Q: What does HSE06 give for orthorhombic Bi1 In2 S6 Sb1 (Pmn21, No. 31)?
A: The calculated Eg is 2.1 eV.

Q: What does r²SCAN+D3(BJ) give for monoclinic Ag1 S2 Y1 (P2/m, No. 10)?
A: The calculated Eg is 2.4 eV.

Task: estimate the PBEsol+DMFT result for CoPt5Fe2 (I4/mmm).
Answer: calculated Eg 0.0 eV

Task: estimate the RS-DDH result for trigonal Mg2TiO4 (magnesium orthotitanate) (P-3m1, No. 164) (+1.5% shear deformation between [1-100] and [0001]).
Answer: calculated Eg 7.2 eV

Q: What does HSE06 give for trigonal ordered TaMoSe2.5Te1.5 (P3m1, No. 156)?
A: The calculated Eg is 0.0 eV.

Task: estimate the TM result for Y3Zn2CdIn6 (C2/m).
Answer: calculated Eg 0.0 eV

Task: estimate the r2SCAN result for cubic N1 Sc3 Zn1 (Pm-3m, No. 221).
Answer: calculated Eg 0.0 eV

Q: What does DD-r²SCANH give for tetragonal Na2 Se4 Ta1 Tl1 (I-42m, No. 121)?
A: The calculated Eg is 3.0 eV.

Q: What does GAM give for rhombohedral Sb3 Se2 (R-3m, No. 166) ((0001)-plane biaxial strain: -3.6%, cell clamped out of plane)?
A: The calculated Eg is 0.0 eV.

Q: What does HSE06 give for LiYS2 (P4/mmm)?
A: The calculated Eg is 1.3 eV.

Task: estimate the HSE12 result for NaGaS2 (P-3m1).
Answer: calculated Eg 2.9 eV

Q: What does mBEEF give for orthorhombic H4 K4 Pd1 Pt1 (Cmmm, No. 65)?
A: The calculated Eg is 1.3 eV.